First-principles data

a-Ga-Zn-O (cation ratio Ga:Zn = 1:5), Zn atom (bonded to 5 O; 3.86 Å from the defect) at interstitial H (charge -1; as a hydroxyl; nearest metals Zn at 2.4 Å, Zn at 2.5 Å, Zn at 2.5 Å, Zn at 2.8 Å and Zn at 3.1 Å)
functional: HSE06 on r2SCAN geometries
remark: such values missed their lab check; a learned potential made the glass; it may ionize in a larger cell; metals trap two of the electrons, and in HSE06 such forms are almost never as stable as charge +1
C_Q (e²qQ/h) of ⁶⁷Zn: -26.2 MHz

gas-phase abstraction Ta((CH3)3CN)(N(CH3)2)3 + CH3 → Ta((CH3)3CN)(CH3NCH2)(N(CH3)2)2 + CH4
functional: ωB97X-D3(BJ)
activation entropy ΔS‡ at 298 K and 1 bar for the doublet pathway from isolated reactants: -127.9 J/(mol K)
change in zero-point energy on going from the free reactants to the doublet transition state: -2.6 kJ/mol